Calculated properties

When monoclinic Ga₂O₃ is calculated with a search for surface states (r2SCAN), the computed in-gap extent of unoccupied surface states below the bulk CBM is 0.05 eV, the computed extent of occupied surface states into the band gap is 0.00 eV and the computed total extent of surface states into the band gap is 0.05 eV.
We ran a search for surface states (r2SCAN+rVV10) on wurtzite CdTe (remark: may differ on a face or cut of like energy) and found that its computed in-gap extent of unoccupied surface states below the bulk CBM is 0.00 eV, its computed extent of occupied surface states into the band gap is 0.01 eV and its computed total extent of surface states into the band gap is 0.01 eV.
When TlSbTe2 (space group R-3m) is calculated with a search for surface states (r2SCAN+rVV10) (remark: may differ on a face or cut of like energy), the computed in-gap extent of unoccupied surface states below the bulk CBM is 0.00 eV, the computed extent of occupied surface states into the band gap is 0.00 eV and the computed total extent of surface states into the band gap is 0.00 eV.
We ran a search for surface states (r2SCAN) on Ag₄CdGe₂S₇ (space group Cc) (remark: a learned potential puts a cut that couldn't be used 0.09 J/m² lower) and found that its computed in-gap extent of unoccupied surface states below the bulk CBM is 0.00 eV, its computed extent of occupied surface states into the band gap is 0.00 eV and its computed total extent of surface states into the band gap is 0.00 eV.
We ran a search for surface states (r2SCAN+rVV10) on AgCu3Ga4Se8 (space group P1) (remark: may differ on a face or cut of like energy) and found that its computed in-gap extent of unoccupied surface states below the bulk CBM is 0.00 eV, its computed extent of occupied surface states into the band gap is 0.00 eV and its computed total extent of surface states into the band gap is 0.00 eV.
When the copper magnesium indium selenide CuMg₂InSe₄ (space group Cm) is calculated with a search for surface states (r2SCAN) (remark: may differ on a face or cut of like energy), the computed in-gap extent of unoccupied surface states below the bulk CBM is 0.00 eV, the computed extent of occupied surface states into the band gap is 0.00 eV and the computed total extent of surface states into the band gap is 0.00 eV.
We ran a search for surface states (r2SCAN) on DyNbO4 (space group I41/a) (remark: 4f levels left out) and found that its computed in-gap extent of unoccupied surface states below the bulk CBM is 0.01 eV, its computed extent of occupied surface states into the band gap is 0.18 eV and its computed total extent of surface states into the band gap is 0.18 eV.
When Ruddlesden-Popper Sr₂TiO₄ (space group I4/mmm) is calculated with a search for surface states (r2SCAN), the computed in-gap extent of unoccupied surface states below the bulk CBM is 0.11 eV, the computed extent of occupied surface states into the band gap is 0.00 eV and the computed total extent of surface states into the band gap is 0.11 eV.